Calculated properties

Q: What does DFT-r2SCAN give for a neutral C vacancy defect (v_{C}) in Pt2CaB2C (I4/mmm, No. 139) (supercell of 30 atoms)?
A: The density of states within about 0.4 eV of the Fermi energy is 0.179 states/eV per atom.

Q: What does HISS give for Sc5SnBi4 (I4/m)?
A: The density of states within about 0.4 eV of the Fermi energy is 0.215 states/eV per atom.

Task: estimate the TM result for a substitutional Nb impurity at the Sc site (Nb_{Sc}) in InPt2ScSr (I-4m2, No. 119) (1/5 substitution).
Answer: density of states within about 0.4 eV of the Fermi energy 0.692 states/eV per atom

Q: What does DFT-PBEsol give for Y substituting for Sr in SrRhAs (P63/mmc) (1 in 8)?
A: The density of states within about 0.4 eV of the Fermi energy is 0.748 states/eV per atom.

Task: estimate the TM result for B substituting for N (site 2 of 2) in Ti7C3N4 (R-3m) (25% B).
Answer: density of states within about 0.4 eV of the Fermi energy 0.343 states/eV per atom

Q: What does r2SCAN+SOC give for In4N3P (P3m1, No. 156)?
A: The density of states within about 0.4 eV of the Fermi energy is 0.072 states/eV per atom.

Q: What does DFT-HSE06 give for a neutral N vacancy defect (v_{N}) (site 4 of 4) in NbTi5C2N4 (P3m1, No. 156) (supercell of 48 atoms) (remark: doubtful: the cells may differ in a second way, such as a distortion that only some of them made, so their differences needn't come from the stated change)?
A: The density of states within about 0.4 eV of the Fermi energy is 0.253 states/eV per atom.

Q: What does DFT-r2SCAN give for SnNi (P63/mmc, No. 194)?
A: The density of states within about 0.4 eV of the Fermi energy is 0.454 states/eV per atom.

Task: estimate the revTPSS result for In substituting for Si in Sc3SiC (Pm-3m) (25% In).
Answer: density of states within about 0.4 eV of the Fermi energy 0.366 states/eV per atom

Q: What does DFT-r2SCAN give for neutral Te on the W site (Te_{W}) in MoTiW2Te8 (P1, No. 1) (supercell of 24 atoms)?
A: The density of states within about 0.4 eV of the Fermi energy is 0.560 states/eV per atom.

Task: estimate the DFT-r2SCAN result for a substitutional Nb impurity at the vanadium site (Nb_{V}) (site 1 of 2) in Ga2RuV5 (P-4m2, No. 115) (1/20 substitution).
Answer: density of states within about 0.4 eV of the Fermi energy 0.959 states/eV per atom

Q: What does rVV10 give for Al substituting for Sn (site 2 of 2) in Ti2Sn3Se10 (P-1) (1 in 6)?
A: The density of states within about 0.4 eV of the Fermi energy is 0.416 states/eV per atom.

Q: What does DFT-r2SCAN give for Cr4GeC2P (P-6m2, No. 187)?
A: The density of states within about 0.4 eV of the Fermi energy is 0.657 states/eV per atom, the spin polarisation in the vicinity of the Fermi level is 43.24 % and the largest single-site spin moment (m_max) is 2.028 Bohr magnetons.

Task: estimate the DFT-HSE06 result for Ge substituting for Al in Zr2VAl3 (R-3m) (1 in 12).
Answer: density of states within about 0.4 eV of the Fermi energy 0.590 states/eV per atom

Q: What does r2SCAN+rVV10 give for Ni5Pt2Rh (I4/mmm, No. 139)?
A: The density of states within about 0.4 eV of the Fermi energy is 1.116 states/eV per atom, the spin polarisation in the vicinity of the Fermi level is -56.02 % and the largest single-site spin moment (m_max) is 0.971 Bohr magnetons.

Q: What does optPBE-vdW give for CrVTa2 (P4/mmm, No. 123)?
A: The density of states within about 0.4 eV of the Fermi energy is 1.409 states/eV per atom and the mixing enthalpy with respect to P4/mmm V3Cr and P4/mmm Ta3Cr is -0.407 meV per atom.

Q: What does DFT-r2SCAN give for a substitutional Fe impurity at the Ni site (Fe_{Ni}) (next to 6 Al, 2 Cu and 6 Ni) in Al5CuNi6 (Immm, No. 71) (with 8.33% iron)?
A: The density of states within about 0.4 eV of the Fermi energy is 0.509 states/eV per atom, the spin polarisation in the vicinity of the Fermi level is -7.50 %, the net magnetic moment of the simulation cell (spin only) is 2.357 Bohr magnetons and the largest single-site spin moment (m_max) is 1.859 Bohr magnetons.

Q: What does BEEF-vdW give for Cr2ZnTe4 (Fd-3m, No. 227)?
A: The density of states within about 0.4 eV of the Fermi energy is 0.225 states/eV per atom, the spin polarisation in the vicinity of the Fermi level is 71.37 % and the largest single-site spin moment (m_max) is 3.085 Bohr magnetons.

Task: estimate the DFT-PBEsol result for AlFeMnMoV (R3m, No. 160).
Answer: density of states within about 0.4 eV of the Fermi energy 0.642 states/eV per atom

Q: What does r2SCAN+SOC give for a substitutional Sb impurity at the In site (Sb_{In}) (site 1 of 2) in Ga2In3Te5 (C2/m, No. 12) (with 16.7% antimony)?
A: The density of states within about 0.4 eV of the Fermi energy is 0.394 states/eV per atom.

Task: estimate the DFT-PBEsol result for a substitutional Cu impurity at the Pd site (Cu_{Pd}) in δ-Al3Pd2 (P-3m1, No. 164) (1/18 substitution).
Answer: density of states within about 0.4 eV of the Fermi energy 0.236 states/eV per atom

Q: What does DFT-PBEsol give for neutral S on the Se site (S_{Se}) in Sc4SeS3 (Cmmm, No. 65) (supercell of 32 atoms)?
A: The density of states within about 0.4 eV of the Fermi energy is 0.496 states/eV per atom.

Q: What does DFT-r2SCAN give for a substitutional Fe impurity at the vanadium site (Fe_{V}) in VNb4C2N3 (P3m1, No. 156) (1/4 substitution)?
A: The density of states within about 0.4 eV of the Fermi energy is 0.374 states/eV per atom.

Task: estimate the DFT (LDA) result for Cu2BaP4 (I4/mmm, No. 139).
Answer: density of states within about 0.4 eV of the Fermi energy 0.340 states/eV per atom